Simulation summary

When Sb(0001) on MgWO4(−111) (wolframite structure) is calculated with r²SCAN+rVV10 with HSE06 band edges, the n-type barrier height is 0.82 eV.

We ran r²SCAN+rVV10 on Fd-3m C(100) on Fm-3m Pd(100) (remark: this method missed its lab check) and found that its out-of-plane static εr of the film is 5.82.